First-principles data

In-Ga-Zn oxide (amorphous, 1:1:2 metal atomic ratio), O vacancy holding one H (charge 0; as H on metal; the missing O was bonded to 2 Ga and 1 Zn; nearest metals Ga at 1.9 Å, Zn at 2.5 Å, Ga at 2.7 Å, Zn at 3.1 Å and Zn at 3.2 Å) | DFT-HSE06 (remark: not checked against measurements; a learned potential made the glass) | energy with respect to the mean of the two adjacent charge states (positive means this state is never stable): 1.17 eV
gas-phase DEA reaction MnF₃ + e⁻ → MnF₂ + F⁻ | CCSD(T)//ωB97X-D3(BJ) (remark: not checked against measurements) | 0 K thermochemical threshold energy: -0.29 eV
dried amorphous SiO2, with strained, exposed Si and 1.4 free OH per nm², O atom (bonded to C and Hf, and to Si of the surface; O-C 1.44 Å, O-Hf 2.14 Å, O-surface Si 1.75 Å) of intact adsorbed Hf(OMe)4, coverage 0.69 per nm² | r²SCAN+rVV10 (remark: one small patch, and a learned potential made the glass; the surface is metastable, as it has a lower form; at best metastable, as a reacted form is lower) | height above the topmost non-hydrogen atom of the adsorbate-free surface: 0.2 angstrom
hexagonal BN, V_N, at the measured lattice, charge -1, atom: B with 3 N at 1.43 to 1.45 Å, 2.9 Å from the defect | r²SCAN ΔSCF (remark: such values missed their lab check, which had only other elements) | B 1s core-level shift (CLS) referenced to the ideal bulk crystal: -1.78 eV | B 1s BE shift due to initial-state effects, relative to the perfect lattice: -1.43 eV | final-state relaxation contribution to the B 1s BE shift from the perfect-lattice value: -0.35 eV